Calculated properties

Crystal & Symmetry & System & measured & Method & Result \\
\hline
2H-copper scandium oxide & - & biaxially strained by -2% in the (0001) plane & unstrained CuScO2 (phase not stated): optical gap 3.3 eV & GW (G₀W₀@PBE) & calculated bandgap 3.45 eV \\
rhombohedral Li$_2$NbOsO$_6$ & R3 & - & - & DFT-LDA & ΔE$_f$ -2.26 eV atom⁻¹ \\